Relaxed structures from a DFT study of N on C's site at the Si core of the 90° Shockley partial in SiC (F-43m)

They can include metastable forms and reference structures, such as a clean host or a free molecule. Learned potentials proposed many of the starting structures, and made any amorphous part.

The defect in the dipole's cell (C287NSi288, charge -1), relaxed in r2SCAN:
576
Lattice="15.0888 -15.1411 0.0158 16.9147 15.1411 -0.0209 0 0 12.3218" pbc="T T T"
Si 17.459 -12.281 0.012
C 12.053 -10.416 0.01
Si 13.832 -9.775 0.009
C 8.441 -7.88 0.017
C 13.82 -7.885 0.006
Si 15.604 -7.25 0.006
C 15.642 -5.366 0.006
C 20.924 -5.381 0.005
Si 22.696 -4.783 0.022
Si 6.602 -4.695 0.01
Si 17.427 -4.731 0.003
C 22.751 -2.9 0.024
C 27.844 -2.918 0.007
C 6.526 -2.796 0.004
C 12.196 -2.826 0.001
C 17.536 -2.846 0.001
Si 2.875 -2.197 0.012
Si 14.035 -2.2 0.002
C 2.618 -0.306 0.029
C 14.296 -0.315 0.004
Si 0.809 0.32 0.002
Si 6.056 0.36 0.017
C 16.281 2.212 -0.002
C 27.266 2.158 0.005
Si 18.082 2.842 -0.005
Si 29.04 2.831 -0.007
Si 12.828 2.894 -0.001
C 18.157 4.736 0
C 23.549 4.685 0.028
C 12.867 4.762 0.005
Si 25.349 5.333 0.005
Si 14.634 5.374 0.002
Si 19.951 5.355 0.004
C 9.34 7.242 -0.003
C 14.637 7.254 0.005
C 19.969 7.257 0.002
Si 11.106 7.851 0.02
Si 16.403 7.886 0
Si 21.758 7.889 0.006
C 11.081 9.713 0.047
C 16.364 9.775 -0.005
C 21.732 9.795 -0.004
Si 12.827 10.354 0.005
Si 18.129 10.408 -0.008
C 18.031 12.3 -0.016
Si 14.469 12.906 -0.018
Si 10.921 0.489 0.138
Si 23.539 2.758 0.065
Si 24.519 -2.323 0.171
C 25.056 -0.499 0.606
Si 8.822 0.499 1.163
C 26.591 -0.494 1.316
C 9.408 -2.733 1.448
C 13.054 -12.936 1.545
Si 14.814 -12.293 1.549
C 14.739 -10.407 1.547
C 20.033 -10.368 1.529
Si 16.503 -9.768 1.548
C 11.128 -7.888 1.547
C 16.49 -7.887 1.545
C 21.775 -7.881 1.538
Si 12.927 -7.252 1.549
Si 18.258 -7.249 1.543
C 12.964 -5.355 1.548
C 18.29 -5.372 1.542
C 7.549 -5.295 1.547
Si 9.368 -4.663 1.51
Si 14.77 -4.728 1.545
Si 20.061 -4.749 1.546
C 20.147 -2.869 1.539
C 14.879 -2.84 1.548
Si 11.342 -2.153 1.525
Si 16.694 -2.204 1.541
C 22.171 -0.38 1.49
C 16.938 -0.318 1.526
Si 18.76 0.313 1.497
Si 30.172 0.312 1.51
C 3.263 2.229 1.53
C 13.648 2.219 1.541
C 18.962 2.202 1.529
C 8.448 2.316 1.465
Si 15.43 2.848 1.54
Si 20.792 2.806 1.533
Si 4.981 2.908 1.518
Si 10.206 2.945 1.526
C 15.498 4.737 1.542
C 20.848 4.713 1.543
C 26.243 4.667 1.539
C 10.221 4.794 1.538
Si 6.699 5.408 1.51
Si 11.995 5.379 1.545
Si 17.279 5.367 1.541
C 17.292 7.261 1.54
C 22.667 7.255 1.549
Si 13.751 7.871 1.547
Si 19.073 7.89 1.54
C 13.714 9.749 1.548
C 19.042 9.79 1.535
Si 15.463 10.393 1.536
Si 20.822 10.429 1.535
C 15.371 12.281 1.523
Si 17.108 12.929 1.523
C 16.889 14.822 1.517
Si 11.128 -9.802 1.551
Si 23.546 -7.291 1.551
Si 7.543 -7.231 1.558
C 23.54 -5.445 1.559
Si 25.29 -4.837 1.625
C 3.825 -2.81 1.555
Si 21.919 -2.269 1.553
Si 26.963 -2.33 1.554
Si 5.612 -2.146 1.568
C 5.338 -0.254 1.609
C 11.761 -0.298 1.591
Si 3.482 0.343 1.563
Si 13.509 0.326 1.561
Si 26.264 2.73 1.552
Si 22.653 5.331 1.568
C 11.99 7.242 1.556
C 25.262 -2.995 1.715
C 24.383 2.109 1.656
Si 23.916 0.234 1.868
C 9.095 -0.278 2.89
Si 8.603 -2.109 3.021
C 29.279 -0.337 3.01
Si 21.336 0.271 3.019
Si 27.399 0.265 2.963
Si 7.583 2.949 3.015
C 7.581 4.801 3.042
C 15.717 -12.927 3.088
Si 17.463 -12.283 3.092
C 12.05 -10.423 3.088
C 17.396 -10.403 3.087
Si 13.832 -9.78 3.087
Si 19.148 -9.756 3.081
C 8.441 -7.882 3.096
C 13.822 -7.89 3.086
C 19.131 -7.889 3.083
Si 15.604 -7.254 3.085
Si 20.893 -7.269 3.08
Si 10.236 -7.229 3.084
C 15.643 -5.369 3.084
C 20.901 -5.415 3.085
C 10.257 -5.304 3.071
Si 22.666 -4.842 3.092
Si 12.08 -4.705 3.086
Si 17.428 -4.733 3.083
Si 6.654 -4.639 3.094
C 22.674 -3.018 3.089
C 17.534 -2.85 3.08
C 27.848 -2.904 3.102
C 12.164 -2.807 3.096
C 6.644 -2.668 3.092
Si 2.867 -2.199 3.088
Si 14.028 -2.192 3.091
Si 19.32 -2.221 3.077
C 2.625 -0.305 3.086
C 14.302 -0.312 3.112
C 19.546 -0.334 3.056
Si 0.822 0.323 3.07
Si 10.875 0.347 3.09
Si 16.107 0.32 3.086
C 11.015 2.238 3.06
C 16.287 2.211 3.078
C 21.659 2.159 3.096
C 27.243 2.163 3.064
C 5.825 2.35 3.068
Si 18.088 2.841 3.073
Si 29.031 2.821 3.06
Si 12.796 2.852 3.076
C 12.849 4.735 3.084
C 18.162 4.737 3.078
C 23.546 4.684 3.128
Si 25.349 5.33 3.086
Si 9.347 5.4 3.074
Si 14.624 5.361 3.082
Si 19.958 5.358 3.082
C 14.631 7.245 3.085
C 9.339 7.252 3.083
C 19.977 7.267 3.08
Si 11.109 7.847 3.102
Si 16.399 7.881 3.08
Si 21.771 7.904 3.084
C 11.09 9.699 3.129
C 16.361 9.771 3.076
C 21.762 9.831 3.075
Si 12.827 10.357 3.094
Si 18.125 10.405 3.073
C 18.026 12.297 3.064
Si 14.464 12.916 3.055
Si 6.019 0.498 3.214
Si 23.528 2.76 3.185
Si 24.353 -2.346 3.268
C 23.846 -0.514 3.731
Si 8.113 0.506 4.247
C 22.305 -0.5 4.404
C 26.734 -0.381 4.547
C 13.04 -12.939 4.623
Si 14.808 -12.299 4.628
C 14.735 -10.411 4.629
C 20.032 -10.364 4.632
Si 11.146 -9.779 4.63
Si 16.501 -9.771 4.626
C 11.138 -7.875 4.623
C 16.487 -7.889 4.627
C 21.777 -7.88 4.621
Si 18.255 -7.253 4.624
Si 23.547 -7.281 4.637
Si 7.543 -7.231 4.638
Si 12.932 -7.247 4.624
C 12.969 -5.354 4.622
C 18.285 -5.378 4.625
C 23.542 -5.428 4.645
C 7.549 -5.298 4.633
Si 20.056 -4.762 4.623
Si 9.366 -4.666 4.621
Si 14.772 -4.729 4.625
C 20.133 -2.891 4.621
C 3.808 -2.828 4.623
C 14.885 -2.844 4.624
C 9.402 -2.736 4.619
Si 21.901 -2.325 4.612
Si 26.957 -2.273 4.632
Si 16.696 -2.204 4.62
Si 5.577 -2.148 4.627
C 16.941 -0.319 4.622
Si 3.419 0.335 4.644
Si 13.444 0.338 4.645
Si 18.741 0.316 4.604
Si 30.151 0.309 4.57
C 3.256 2.229 4.624
C 13.636 2.221 4.622
C 18.951 2.207 4.617
C 8.437 2.319 4.55
Si 15.427 2.844 4.618
Si 20.774 2.821 4.621
Si 26.335 2.809 4.637
Si 4.977 2.914 4.618
Si 10.199 2.9 4.598
C 15.496 4.735 4.622
C 20.841 4.723 4.627
C 26.278 4.712 4.621
C 10.216 4.766 4.609
Si 22.646 5.342 4.648
Si 6.701 5.405 4.592
Si 11.989 5.368 4.626
Si 17.278 5.364 4.619
C 11.988 7.235 4.638
C 17.291 7.257 4.62
C 22.664 7.262 4.63
Si 13.75 7.865 4.627
Si 19.071 7.885 4.619
C 13.717 9.741 4.627
C 19.038 9.783 4.613
Si 15.463 10.395 4.615
Si 20.816 10.421 4.613
C 15.37 12.286 4.602
Si 17.109 12.931 4.601
C 16.89 14.825 4.584
Si 25.299 -4.826 4.684
C 25.277 -2.975 4.74
Si 11.299 -2.156 4.653
C 5.163 -0.279 4.682
C 11.575 -0.269 4.694
C 24.555 2.142 4.741
Si 24.985 0.261 4.953
C 7.826 -0.282 5.96
Si 21.509 0.262 6.05
Si 8.328 -2.141 6.093
C 19.636 -0.337 6.103
C 29.36 -0.34 6.125
Si 27.564 0.264 6.081
C 21.69 2.16 6.138
Si 7.593 2.938 6.098
C 7.58 4.79 6.128
Si 9.349 5.388 6.146
C 18.031 12.3 6.146
Si 14.469 12.906 6.143
C 15.716 -12.927 6.175
Si 17.46 -12.281 6.172
C 12.053 -10.416 6.171
C 17.396 -10.399 6.171
Si 13.832 -9.775 6.169
Si 19.146 -9.744 6.162
C 8.441 -7.88 6.177
C 13.82 -7.884 6.167
C 19.138 -7.876 6.168
Si 15.603 -7.25 6.166
Si 20.904 -7.251 6.161
Si 10.239 -7.24 6.164
C 15.642 -5.366 6.166
C 20.924 -5.381 6.167
C 10.27 -5.329 6.151
Si 22.696 -4.784 6.183
Si 6.602 -4.695 6.173
Si 12.092 -4.714 6.162
Si 17.427 -4.731 6.164
C 22.751 -2.9 6.185
C 27.844 -2.918 6.168
C 6.525 -2.796 6.17
C 12.196 -2.826 6.161
C 17.536 -2.846 6.162
Si 2.875 -2.197 6.17
Si 14.035 -2.2 6.163
Si 19.331 -2.217 6.153
C 2.616 -0.305 6.193
C 14.295 -0.315 6.164
Si 0.808 0.321 6.165
Si 16.097 0.323 6.152
Si 6.058 0.359 6.171
C 16.281 2.212 6.159
C 27.266 2.158 6.166
C 5.878 2.257 6.161
C 11.065 2.341 6.157
Si 18.082 2.842 6.155
Si 23.539 2.758 6.225
Si 29.04 2.831 6.154
Si 12.827 2.894 6.163
C 18.156 4.736 6.161
C 23.549 4.685 6.189
C 12.866 4.762 6.167
Si 25.349 5.333 6.165
Si 14.633 5.373 6.164
Si 19.951 5.355 6.165
C 9.34 7.241 6.158
C 14.637 7.254 6.167
C 19.969 7.257 6.163
Si 11.106 7.85 6.18
Si 16.403 7.886 6.161
Si 21.757 7.889 6.167
C 11.081 9.713 6.208
C 16.364 9.775 6.156
C 21.732 9.795 6.157
Si 12.827 10.353 6.166
Si 18.129 10.408 6.153
Si 24.519 -2.323 6.332
Si 10.919 0.49 6.3
C 25.056 -0.499 6.767
Si 8.823 0.492 7.325
C 26.591 -0.495 7.477
C 9.409 -2.734 7.611
C 8.427 2.308 7.635
C 13.052 -12.936 7.707
Si 14.81 -12.293 7.71
C 14.737 -10.407 7.709
C 20.039 -10.382 7.705
Si 11.127 -9.802 7.711
Si 16.499 -9.765 7.708
C 11.128 -7.888 7.707
C 16.488 -7.885 7.706
C 21.774 -7.884 7.699
Si 12.926 -7.251 7.709
Si 23.546 -7.292 7.71
Si 7.544 -7.231 7.719
Si 18.256 -7.246 7.704
C 12.964 -5.355 7.708
C 18.289 -5.37 7.705
C 23.54 -5.447 7.72
C 7.55 -5.295 7.708
Si 9.369 -4.663 7.671
Si 14.769 -4.728 7.705
Si 20.061 -4.749 7.707
C 20.147 -2.869 7.7
C 3.828 -2.803 7.716
C 14.879 -2.84 7.708
Si 21.919 -2.269 7.714
Si 26.963 -2.331 7.715
Si 11.343 -2.154 7.685
Si 16.693 -2.203 7.701
Si 5.615 -2.142 7.733
C 22.171 -0.38 7.651
C 16.938 -0.318 7.687
Si 3.473 0.339 7.725
Si 13.509 0.326 7.722
Si 18.76 0.313 7.658
Si 30.169 0.312 7.671
C 3.279 2.228 7.711
C 13.649 2.219 7.703
C 18.963 2.202 7.689
Si 26.264 2.73 7.713
Si 15.431 2.848 7.701
Si 20.793 2.806 7.694
Si 4.977 2.91 7.662
Si 10.202 2.942 7.691
C 15.498 4.737 7.703
C 20.848 4.713 7.703
C 26.243 4.667 7.699
C 10.216 4.79 7.7
Si 22.653 5.33 7.729
Si 6.701 5.407 7.663
Si 11.993 5.377 7.706
Si 17.279 5.367 7.702
C 11.988 7.24 7.718
C 17.293 7.262 7.702
C 22.667 7.255 7.71
Si 13.75 7.87 7.708
Si 19.074 7.891 7.701
C 13.713 9.748 7.709
C 19.043 9.792 7.696
Si 15.463 10.393 7.697
Si 20.824 10.432 7.695
C 15.37 12.28 7.684
Si 17.107 12.928 7.684
C 16.886 14.821 7.678
Si 25.289 -4.839 7.786
C 11.76 -0.299 7.752
C 5.337 -0.229 7.78
C 24.382 2.109 7.817
C 25.261 -2.996 7.876
Si 23.916 0.234 8.029
C 9.092 -0.277 9.056
Si 27.398 0.265 9.124
C 15.716 -12.927 9.249
C 12.048 -10.423 9.249
C 17.393 -10.401 9.248
Si 13.829 -9.779 9.248
Si 19.141 -9.754 9.242
C 13.821 -7.889 9.247
C 19.13 -7.89 9.244
Si 15.602 -7.252 9.246
Si 20.892 -7.269 9.241
Si 10.236 -7.23 9.245
C 15.642 -5.367 9.245
C 20.901 -5.417 9.246
C 10.257 -5.304 9.232
Si 12.081 -4.706 9.247
Si 17.427 -4.731 9.244
C 17.534 -2.849 9.241
Si 2.865 -2.2 9.249
Si 19.32 -2.22 9.238
Si 8.608 -2.111 9.184
C 2.62 -0.306 9.246
C 19.546 -0.333 9.217
C 29.278 -0.338 9.171
Si 0.816 0.322 9.23
Si 16.108 0.32 9.247
Si 21.336 0.271 9.18
C 11.013 2.237 9.223
C 16.288 2.212 9.239
C 27.241 2.163 9.225
N 5.827 2.356 9.232
Si 18.089 2.841 9.234
Si 29.028 2.821 9.221
Si 12.797 2.851 9.238
Si 7.601 2.95 9.175
C 12.848 4.734 9.245
C 18.162 4.737 9.239
C 7.565 4.786 9.203
Si 25.349 5.329 9.247
Si 9.346 5.394 9.235
Si 14.624 5.361 9.243
Si 19.958 5.358 9.243
C 9.332 7.245 9.243
C 14.63 7.244 9.246
C 19.978 7.268 9.241
Si 16.399 7.881 9.241
Si 21.771 7.904 9.245
C 16.361 9.771 9.237
C 21.764 9.833 9.236
Si 18.125 10.405 9.234
C 18.026 12.297 9.225
Si 14.463 12.915 9.216
Si 17.455 -12.278 9.253
C 8.441 -7.883 9.257
Si 22.665 -4.843 9.253
Si 6.655 -4.64 9.254
C 22.674 -3.019 9.25
C 27.847 -2.905 9.263
C 12.165 -2.808 9.257
C 6.647 -2.663 9.253
Si 14.029 -2.192 9.252
C 14.302 -0.313 9.273
Si 10.877 0.345 9.253
C 21.659 2.159 9.257
Si 23.528 2.76 9.346
C 23.546 4.684 9.289
Si 11.107 7.843 9.263
C 11.088 9.696 9.29
Si 12.825 10.355 9.255
Si 24.353 -2.347 9.429
Si 6.03 0.489 9.373
C 23.846 -0.515 9.892
Si 8.122 0.515 10.41
C 22.305 -0.501 10.565
C 26.734 -0.382 10.708
Si 30.149 0.309 10.731
C 8.423 2.329 10.706
C 16.888 14.824 10.744
C 13.038 -12.939 10.782
Si 14.804 -12.298 10.788
C 14.733 -10.411 10.789
C 20.038 -10.378 10.777
Si 11.145 -9.779 10.791
Si 16.497 -9.768 10.788
C 11.137 -7.875 10.784
C 16.486 -7.888 10.787
C 21.776 -7.882 10.781
Si 18.253 -7.25 10.784
Si 23.546 -7.282 10.8
Si 7.543 -7.232 10.798
Si 12.931 -7.247 10.785
C 12.969 -5.355 10.783
C 18.284 -5.377 10.785
C 23.542 -5.43 10.806
C 7.55 -5.299 10.793
Si 20.055 -4.762 10.784
Si 25.298 -4.827 10.845
Si 9.367 -4.667 10.783
Si 14.772 -4.728 10.787
C 20.133 -2.891 10.782
C 3.81 -2.823 10.784
C 14.885 -2.844 10.785
C 9.404 -2.736 10.78
Si 21.901 -2.326 10.772
Si 26.957 -2.273 10.793
Si 11.302 -2.157 10.814
Si 16.696 -2.203 10.781
Si 5.58 -2.148 10.785
C 5.166 -0.26 10.829
C 16.942 -0.319 10.783
Si 3.412 0.33 10.803
Si 13.446 0.337 10.806
Si 18.741 0.316 10.765
C 3.27 2.228 10.767
C 13.639 2.221 10.782
C 18.951 2.207 10.778
Si 15.429 2.844 10.779
Si 20.774 2.821 10.782
Si 26.334 2.808 10.798
Si 4.97 2.916 10.799
Si 10.201 2.903 10.759
C 15.496 4.735 10.782
C 20.842 4.723 10.788
C 26.277 4.711 10.782
C 10.214 4.766 10.77
Si 22.646 5.342 10.809
Si 6.703 5.406 10.76
Si 11.989 5.368 10.787
Si 17.279 5.364 10.78
C 11.986 7.234 10.799
C 17.292 7.258 10.781
C 22.665 7.262 10.791
Si 13.75 7.864 10.787
Si 19.072 7.886 10.78
C 13.716 9.74 10.788
C 19.039 9.785 10.774
Si 15.462 10.394 10.776
Si 20.818 10.422 10.775
C 15.369 12.286 10.762
Si 17.108 12.93 10.762
C 25.276 -2.976 10.901
C 11.578 -0.271 10.855
C 24.555 2.142 10.902
Si 24.985 0.26 11.114
C 7.824 -0.277 12.111
Si 21.509 0.262 12.211
Si 27.564 0.264 12.242
C 15.715 -12.928 12.326
C 17.396 -10.399 12.326
Si 19.146 -9.743 12.325
C 19.138 -7.876 12.32
Si 20.904 -7.25 12.324
Si 10.239 -7.241 12.325
C 10.27 -5.329 12.312
Si 12.092 -4.715 12.324
Si 19.331 -2.217 12.314
Si 8.329 -2.14 12.253
C 19.636 -0.337 12.264
C 29.36 -0.34 12.287
Si 16.097 0.323 12.313
C 21.69 2.16 12.299
C 5.879 2.258 12.287
C 11.067 2.34 12.313
Si 7.594 2.942 12.271
C 7.58 4.793 12.29
Si 9.35 5.39 12.312
